Ce2Fe3CoP4 [C222]; DFT (r2SCAN); formation energy -0.90 eV per atom